Zn2Ag2Ca (#139), neutral vacant Ca site, periodic cell with 25 atoms by DFT-r2SCAN -> average outward displacement of the defect's nearest neighbors -0.014 Å, maximum host-atom displacement 0.097 Å
Ga3InAsSb3 (#8), (010) face, d_slab = 11.0 Å by PET-MAD-S 1.6 (machine-learned potential) -> surface energy σ 0.33 J m-2
SnGe2Si4C3 (#8) by PET-MAD-S 1.6 (machine-learned potential) (remark: doubtful: the cell and its end members may not have kept one structure) -> alloy formation enthalpy from the Cm parent compounds Sn3Si4C3 and Ge3Si4C3 19.88 meV per atom
SnCuCa (#129), (100) face, d_slab = 8.9 Å by DFT-r2SCAN -> surface energy σ 0.88 J m-2
Ca4Pd2N (I4/mmm), (100) surface, 9.3 Å film by DFT-r2SCAN (remark: doubtful: it includes the strain energy of another functional's geometry) -> surface energy σ 0.65 J m-2
PtAg2 (P2/m), (001) surface, 12.3 Å film by DFT-r2SCAN -> surface energy σ 1.26 J m-2
ScSbSe2Te (#8), free-standing 2D crystal, layer count 1 by r2SCAN+rVV10 -> direction-averaged hole mass mh (harmonic mean) 0.471 mₑ
AlIn6Sb7 (#44), neutral vacant In site (site 2 of 3), periodic cell with 28 atoms by TM (remark: doubtful) -> net spin magnetisation per cell 0.049 Bohr magnetons, largest local magnetic moment (spin contribution) 0.008 Bohr magnetons
B2 InPd, Mo dopant on a Pd site, 1 in every 16 substituted by DFT-HSE06 -> substitution energy 2.53 eV
SnBa4S5 (#87) by ωB97X -> photon energy at which the absorption coefficient reaches 10 μm⁻¹ 6.449 eV, index of refraction n for 589 nm light 1.977, index of refraction n for 193 nm light 2.890, k (193 nm) 0.070
AlCoMn2 (#216), W dopant on a Co site, 25% W doping by DFT-PBEsol (remark: doubtful: the moment doesn't fit the electron count, so bands are partly filled on this k-mesh) -> theoretical HOMO-LUMO gap 0.000 eV
PoGa2Se4 (I4/m), (100) surface, 11.3 Å film by DFT-HSE06 -> E_vac − E_VBM 6.24 eV